{"compound": "YCu3Ga2", "space_group": "P63/mmc", "system": "(10-10) surface, 3.5 Å film", "method": "LDA", "average DOS within approximately ±0.2 eV of the Fermi level [states/eV per atom]": 0.548}
{"compound": "HfPdTaTi(110) surface", "space_group": "P4mm", "system": "d_slab = 6.8 Å", "method": "mBEEF", "remark": "doubtful: it includes the strain energy of another functional's geometry", "surface energy per unit area [J m-2]": 2.06}
{"compound": "FeGaPt3(100) surface", "space_group": "C2/c", "system": "d_slab = 6.5 Å", "method": "HISS", "remark": "doubtful", "DOS spin polarization near EF [%]": 1.33}
{"compound": "Al2BaGe2", "space_group": "I4/mmm", "method": "LDA", "average DOS within approximately ±0.2 eV of the Fermi level [states/eV per atom]": 0.228}
{"compound": "AlCu2Ni(100) surface", "space_group": "I4/mmm", "system": "d_slab = 7.0 Å", "method": "r2SCAN", "E_vac − EF [eV]": 4.53}
{"compound": "FePt8", "system": "film, in (100) orientation,, t_film ≈ 8 Å, surface ∥ parent {110}_cubic, outermost Pt → Ag", "method": "r2SCAN", "total magnetic moment per atom [μB/atom]": 0.50}
{"compound": "Se8Sn3Te", "system": "I_{Se} (next to 3 Sn) in a sheet, 1/24 substitution", "method": "PBEsol", "E_vac − EF [eV]": 5.07}
{"compound": "Cl4Cs2F2Mn", "space_group": "I4/mmm", "system": "neutral V_{Mn}, pure-element reservoirs, 36-atom supercell", "method": "r2SCAN+rVV10", "remark": "doubtful: it includes the strain energy of another functional's geometry", "energy of formation [eV]": 11.91}